First-principles data

formula & space group & system & experimental value & method & remark & result \\
\hline
ZrF4(-111) in the β phase & - & reaction Zr* + 4 F* + Al(CH3)3(g) → Zr vacancy + ZrF3(CH3)(g) + AlF(CH3)2(g) at a top Zr atom (originally bonded to 6 F), 1.80 nm² cell & - & RPBE//r2SCAN+rVV10 & r2SCAN+rVV10 missed its lab check on which materials etch & overall reaction energy, normalised to the number of atoms removed 0.78 eV \\
the reaction Mo((CH3)3CN)2(CH3NCH2)(N(CH3)2)* → Mo((CH3)3CN)2(N(CH3)2)* + CH3NCH2* on Si-terminated Mo3Si(110) & - & - & - & rev-vdW-DF2 & the barrier may be too low, as DFT didn't follow the whole path & d_TS(Mo-N), breaking bond 2.98 Å; imaginary frequency of the transition state (magnitude, rigid slab) 106 cm^-1; Q_ads^TS (Bader, net) -1.44 e; ΔE_ZPE‡ for the forward reaction -0.03 eV \\
an isolated pair of neutral Be and O atoms & - & lowest electronic state found, classical scattering by the repulsive part of the potential, by centre-of-mass energy & - & scalar-relativistic CCSD(T) & not checked against measurements; less sure, as one determinant describes the pair poorly & transport cross section at 3000 eV 0.0495 Å² \\
solid Al2(C5H10N)2H4 (C5H10N has SMILES C1CC[N-]CC1) & - & molecular crystal, space group P21/c, 2 formula units per primitive cell & - & rev-vdW-DF2 & - & calculated density 1.123 g/cm3; unique-axis cell parameter 6.020 Å; lowest Γ-point optical phonon wavenumber 39 cm^-1 \\
Hf in place of one Si atom in the top plane of the Ru/Si-terminated CsCl-type RuSi(110) surface & - & - & - & BEEF-vdW on rescaled rev-vdW-DF2 geometries & the same calculation in rev-vdW-DF2 missed its lab check on pure metals & Hf-for-Si substitution energy vs. solid hafnium and silicon -0.59 eV; impurity segregation energy, E(this site) − E(same site type 4.2 Å deep) -0.25 eV \\
TiC (titanium carbide) & Fm-3m & interstitial B (B_i) diffusion, at the highest saddle for diffusion in three dimensions, B next to 2 C & - & r2SCAN & rough, from a coarse k-mesh & relaxation volume 9.6 Å³ \\
Si–O bond cleavage in Si(OH)3-OSi(OH)3 (a cluster model of SiO2) by HCl in aqueous solution & - & 3 further explicit waters, etchant at 1 mol/L, its parts already together, associative path & - & ωB97M-V/SMD//B3LYP-D4 & this method missed its lab check & reactant-complex free energy at 25 °C, referenced to the free reactants -1.3 kJ mol⁻¹; relative Gibbs free energy of TS1 (Si-Cl bond forming and 2 H transfers, 25 °C, separated reactants set to zero) 65.4 kJ mol⁻¹; Gibbs free energy of the intermediate (adduct) relative to the separated reactants at 25 °C 65.1 kJ mol⁻¹; Gibbs free energy of TS2 (Si–O bond cleavage) relative to the separated reactants at 25 °C 78.3 kJ mol⁻¹; G(product complex) − G(separated reactants) at 25 °C 50.5 kJ mol⁻¹ \\
Zr(NMe2)4 adsorbed on bare rutile SnO2(110) & - & coverage 0.78 per nm², intact & - & r2SCAN+rVV10 & the gap nearly closes, so it's sensitive to the cell and method & shortest Zr(adsorbate)-O(surface) bond length 2.12 Å; shortest N(adsorbate)-Sn(surface) bond length 2.23 Å; maximum change in Zr–N bond length upon adsorption 0.327 Å; maximum change in C–N bond length upon adsorption 0.043 Å; maximum change in C–H bond length upon adsorption -0.024 Å \\
N on O's site in amorphous In-Ga-Zn oxide (In:Ga:Zn = 1:1:2) & - & at an O site originally bonded to Zn at 1.93 Å, Zn at 2.01 Å, In at 2.08 Å, Zn at 2.11 Å, Fermi level at the conduction band minimum, against ½N2 and ½O2 & - & r2SCAN & a learned potential made the glass; not checked against measurements, and a related check on crystals missed; one site in one model & E^f (q = +1) 5.13 eV; E^f (q = -1) 4.25 eV \\
O diffusion along the Σ7 (321)[-111] symmetric tilt grain boundary in fcc Rh & - & - & - & r2SCAN & this method missed its lab check & O interstitial migration barrier along [-111] 0.53 eV; O interstitial migration barrier along [1-45] 0.89 eV \\
TiAl3 (titanium trialuminide) & I4/mmm & - & TiAl3 (DO22, I4/mmm): formation enthalpy -146.4 kJ/mol (298 K) & PBEsol on rescaled r2SCAN geometries & - & ΔE_f -0.40 eV atom⁻¹ \\
the gas-phase dissociation GeH2Cl2 → GeHCl2 + H & - & - & - & ωB97M-V//ωB97X-D3(BJ) & not checked against measurements & bond dissociation energy (BDE) at 0 K 3.38 eV \\